{"compound": "In3Ga3NP4As", "space_group": "P1, No. 1", "system": "biaxially strained by -1.5% in the (010) plane", "method": "DFT-r2SCAN", "strain energy [meV per atom]": 4.810, "average in-plane normal stress (+ tensile, − compressive) [GPa]": -2.428}
{"compound": "Sb4TeSe3Cl4", "space_group": "P3m1", "system": "-0.8% biaxial strain in the (0001) plane", "method": "r2SCAN+D3(BJ)", "strain energy [meV per atom]": 0.563, "average in-plane normal stress (+ tensile, − compressive) [GPa]": -0.391}
{"compound": "Pb2ScBiO6", "space_group": "R-3, No. 148", "system": "uniaxial strain ε = -0.75% along [0001]", "method": "SevenNet-l3i5+D3(BJ) (machine-learned potential)", "strain energy [meV per atom]": 0.338, "uniaxial stress (+ tensile, − compressive) [GPa]": -1.020}
{"compound": "YBO2Se", "space_group": "Cmc2_1, No. 36", "system": "uniaxial strain ε = -1.2% along [010]", "method": "DFT-r2SCAN", "strain energy [meV per atom]": 0.688, "uniaxial stress (+ tensile, − compressive) [GPa]": -0.803}
{"compound": "Ni", "space_group": "Fm-3m", "system": "-1.5% uniaxial strain along [111]", "method": "MACE-MPA-0 (machine-learned potential)", "strain energy [meV per atom]": 2.647, "uniaxial stress (+ tensile, − compressive) [GPa]": -5.204}
{"compound": "AlB2-type TiB2", "space_group": "P6/mmm, No. 191", "system": "uniaxial strain ε = +3.6% along [11-20]", "method": "PET-OMat-S (machine-learned potential)", "strain energy [meV per atom]": 19.51, "uniaxial stress (+ tensile, − compressive) [GPa]": 19.93}
{"compound": "Cd5ZnS2Te4", "space_group": "Cm, No. 8", "system": "biaxially strained by +3% in the (001) plane", "method": "DFT-HSE06", "remark": "doubtful: two programs disagree under PBEsol", "strain energy [meV per atom]": 13.62}
{"compound": "NbW4Mo5", "space_group": "P4/mmm, No. 123", "system": "uniaxial strain ε = -1% along [001]", "method": "DFT-PBEsol", "strain energy [meV per atom]": 2.322, "uniaxial stress (+ tensile, − compressive) [GPa]": -4.554}
{"compound": "GeBi2Se4", "space_group": "R-3m, No. 166", "system": "biaxially strained by +1.6% in the (0001) plane", "method": "PET-OMat-S (machine-learned potential)", "strain energy [meV per atom]": 2.328, "average in-plane normal stress (+ tensile, − compressive) [GPa]": 0.837}
{"compound": "powellite (CaMoO4)", "system": "biaxially strained by +1.6% in the (100) plane", "method": "SevenNet-0 (machine-learned potential)", "strain energy [meV per atom]": 2.391, "average in-plane normal stress (+ tensile, − compressive) [GPa]": 1.725}
{"compound": "ScAgHfS4", "space_group": "Imma, No. 74", "system": "uniaxial strain ε = -3% along [010]", "method": "PET-OMAD-S (machine-learned potential)", "strain energy [meV per atom]": 3.711, "uniaxial stress (+ tensile, − compressive) [GPa]": -1.898}
{"compound": "Li3CeSb2", "space_group": "P-3m1, No. 164", "system": "+2.4% shear, axes [11-20] and [1-100]", "method": "MACE-MPA-0 (machine-learned potential)", "strain energy [meV per atom]": 1.357, "shear stress σ_s [GPa]": 0.813}
{"compound": "Co7Ni5", "space_group": "Pmm2", "system": "+3% uniaxial strain along [001], other dimensions held", "method": "EAM (force field)", "strain energy [meV per atom]": 6.796, "uniaxial stress (+ tensile, − compressive) [GPa]": 6.300}
{"compound": "Zr2TiS4Se2", "space_group": "P3m1", "system": "+2% uniaxial strain along [11-20]", "method": "SevenNet-l3i5+D3(BJ) (machine-learned potential)", "strain energy [meV per atom]": 2.604, "uniaxial stress (+ tensile, − compressive) [GPa]": 1.913}
{"compound": "YTeF", "space_group": "P63/mmc", "system": "+3.6% uniaxial strain along [11-20], other dimensions held", "method": "DFT-PBEsol", "strain energy [meV per atom]": 9.162, "uniaxial stress (+ tensile, − compressive) [GPa]": 3.416}
{"compound": "CaIn2SiO6", "space_group": "Cc", "system": "-3.6% biaxial strain in the (001) plane", "method": "PET-OMAD-S (machine-learned potential)", "strain energy [meV per atom]": 17.79, "average in-plane normal stress (+ tensile, − compressive) [GPa]": -6.139}
{"compound": "chalcopyrite CuGaTe2", "system": "uniaxial [100] strain of +3%, laterally clamped", "method": "DFT (LDA)", "strain energy [meV per atom]": 6.127, "uniaxial stress (+ tensile, − compressive) [GPa]": 2.484}
{"compound": "RbCdInI4Br2", "space_group": "C2", "system": "+1.5% biaxial strain in the (001) plane, other dimensions held", "method": "DFT-PBEsol", "strain energy [meV per atom]": 1.770, "average in-plane normal stress (+ tensile, − compressive) [GPa]": 0.514}
{"compound": "B2AsBi", "space_group": "R3m", "system": "+2% uniaxial strain along [11-20]", "method": "DFT-r2SCAN", "strain energy [meV per atom]": 4.264, "uniaxial stress (+ tensile, − compressive) [GPa]": 3.911}
{"compound": "Ba4PbSeI2", "space_group": "P2/m, No. 10", "system": "biaxially strained by -4.5% in the (001) plane", "method": "WC", "strain energy [meV per atom]": 18.46, "average in-plane normal stress (+ tensile, − compressive) [GPa]": -1.666}
{"compound": "Cr", "space_group": "Im-3m", "system": "+0.5% biaxial strain in the (001) plane", "method": "MEAM (force field)", "strain energy [meV per atom]": 0.710, "average in-plane normal stress (+ tensile, − compressive) [GPa]": 1.894}
{"compound": "InAl3S4", "space_group": "P63mc", "system": "+3% biaxial strain in the (0001) plane", "method": "r2SCAN+D3(BJ)", "remark": "doubtful: two programs disagree under rev-vdW-DF2", "strain energy [meV per atom]": 16.20}
{"compound": "Pb5Ge2Sn3", "space_group": "Imm2", "system": "+2% biaxial strain in the (010) plane", "method": "PET-MAD-S 1.6 (machine-learned potential)", "strain energy [meV per atom]": 5.766, "average in-plane normal stress (+ tensile, − compressive) [GPa]": 1.268}
{"compound": "Mg2ZnO3", "space_group": "I4/mmm, No. 139", "system": "biaxially strained by -0.5% in the (100) plane", "method": "rigid-ion Morse (force field)", "strain energy [meV per atom]": 0.537, "average in-plane normal stress (+ tensile, − compressive) [GPa]": -1.823}